r2SCAN with semicore states predicts that an O atom (bonded to 3 Ga at 1.88 to 1.92 Å) in amorphous In-Ga-Zn oxide (In:Ga:Zn = 1:3:6) (defect-free, quenched sample 8) (remark: such values missed their lab check; a learned potential made the glass) has a quadrupole coupling C_Q of ¹⁷O of 4.51 MHz.

r2SCAN with semicore states gives an O atom (bonded to 1 In and 3 Zn at 1.93 to 2.15 Å) in amorphous In-Zn oxide (In:Zn = 2:1) (defect-free, quenched sample 3) (remark: such values missed their lab check; a learned potential made the glass) a quadrupole coupling C_Q of ¹⁷O of -1.47 MHz.